r²SCAN gives the (100) surface of Al₂Pt₈Rh in #12 (13.3 Å film) a vacuum work function of 4.93 eV.
HSE06 predicts that the (100) surface of Al₃Y₂Si₂ in #12 (14.9 Å film) (remark: doubtful: it includes the strain energy of another functional's geometry) has a surface energy per unit area of 1.33 J m-2.
HSE06 predicts that a (110)-cut slab of GaRuMg (about 14 Å thick, with Al for the outermost Ga) has a theoretical band-gap energy of 0.00 eV.
PET-MAD-S 1.6 (machine-learned potential) gives the (110) surface of Mo₂Nb₂CN₃ in #10 (5.1 Å film) a surface energy per unit area of 2.09 J m-2.
LDA gives the (101̄0) surface of Co₃U₂Si in #194 (8.7 Å film) a vacuum work function of 3.73 eV.
r²SCAN gives Mo₃CrB₄ in #8 a mean nearest-neighbour (NN) distance of chromium for a coordination number of 7 of 2.293 angstrom and a mean nearest-neighbour (NN) distance of molybdenum for a coordination number of 7 of 2.325 angstrom.
SG4 predicts that the (110) surface of Pt₂La₃Ca in #26 (4.3 Å film) (remark: doubtful: it includes the strain energy of another functional's geometry) has a surface energy per unit area of 0.80 J m-2.
PBEsol predicts that Pb substituting for In in CaLa2InO in P2/m (1 in 6) has an a of 4.850 angstrom, a b lattice parameter of 5.010 angstrom, a c-axis lattice parameter of 5.010 angstrom, an average of the 12 shortest interatomic distances from the doping site of 3.513 angstrom and a ΔV_atom/V_atom of -0.035 %.
HISS predicts that S on the Br site (SBr) (next to 3 Pb) in a sheet of Pb₂CaBr₆ (1 in 18) has an ionization energy of 7.73 eV.
TM gives a neutral H interstitial in Hf10PtSb5 in C2 (32-atom cell, from the pure elements) (remark: doubtful: it includes the strain energy of another functional's geometry) an E_form of -0.80 eV.
PBEsol gives Pd₂Nb₃ in #139 (remark: without LO-TO splitting) a highest phonon wavenumber at q = 0 (without LO–TO splitting) of 239 cm⁻¹.
HISS predicts that the (001) surface of ScNa₃F₆ in #14 (16.2 Å film) has an electron affinity of 0.73 eV.
HSE06 predicts that the (001) surface of CuNbTe₂ in #11 (13.8 Å film) (remark: doubtful: it includes the strain energy of another functional's geometry) has a surface energy per unit area of 0.45 J m-2.
HSE12s gives Pb₃Se₂Te in #12 a theoretical band-gap energy of 0.72 eV.
LDA gives an atomically thin sheet of W₂S₃Te in #10 (1 layer) (remark: doubtful) an ionization energy of 5.16 eV.
PBEsol gives AuV₄C₃ in #194 a density of states within about 0.4 eV of the Fermi energy of 0.554 states/eV per atom.